Ge on Al's site next to a vacancy of Al in alpha-Al2O3 in R-3c (charge -1, spin 1/2, about C1 symmetry, nucleus: Al with 6 O at 1.91 to 1.93 Å, part of the defect, 3.75 Å from the atom with the most spin) was studied in HSE06 (remark: the isotropic part lacks core polarization), where its ²⁷Al principal hyperfine constant Aii (smallest in magnitude) equals 0.36 MHz, its aluminum-27 A-tensor principal value ranked second by magnitude equals -0.69 MHz and its largest-magnitude principal value of the ²⁷Al hyperfine tensor equals -0.70 MHz.